Within hybrid DFT (HSE06), a pair made of the Si vacancy and a F interstitial (V(Si)–F(i)) in 4H-SiC (4H phase, S = 3/2 center at the Si h site, net charge 0 e, local symmetry close to Cs) (remark: a state with opposed spins is lower; not HSE06's ground state) is found to have a spin population summed over all C atoms of 2.69 electrons, a spin population summed over all F atoms of 0.13 electrons and a spin population summed over all Si atoms of 0.18 electrons.

Within PBEsol on HSE06 geometries, a pair made of substitutional C on the O site and a H interstitial (C(O)–H(i)) in monoclinic HfO2 (charge state 0, total spin 1/2, O site with CN = 3 (avg. O–Hf 2.08 Å), point group ≈ C1) (remark: this charge is never the stable one) is found to have a spin population summed over all C atoms of 0.63 electrons, a spin population summed over all H atoms of 0.06 electrons, a spin population summed over all Hf atoms of 0.09 electrons and a spin population summed over all O atoms of 0.22 electrons.

Within r2SCAN on HSE06 geometries, a pair made of substitutional C on the O site and substitutional Mg on the Si site (C(O)–Mg(Si)) in quartz (SiO2) (P3_221) (q = -1, S = 1/2, approximately C1 symmetry) is found to have a spin population summed over all C atoms of 0.75 electrons, a spin population summed over all Mg atoms of 0.00 electrons, a spin population summed over all O atoms of 0.18 electrons and a spin population summed over all Si atoms of 0.07 electrons.

F on C's site in C (Fd-3m) (charge -2, spin 1/2, about Cs symmetry) was studied in r2SCAN on HSE06 geometries, where its spin population summed over all C atoms equals 0.94 electrons and its spin population summed over all F atoms equals 0.07 electrons.

The C–vacancy pair (C(Si)–V(Si)) in diamond cubic Si (charge state +1, total spin 1/2, approximate point group C3v) was studied in r2SCAN on HSE06 geometries (remark: sensitive to the k-mesh), where its spin population summed over all C atoms equals 0.51 electrons and its spin population summed over all Si atoms equals 0.49 electrons.

Within DD-PBE0 on HSE06 geometries, interstitial C in beta-Si3N4 (P63/m) (charge 0, spin 1, about Cs symmetry) is found to have a spin population summed over all C atoms of 0.11 electrons, a spin population summed over all N atoms of 1.70 electrons and a spin population summed over all Si atoms of 0.19 electrons.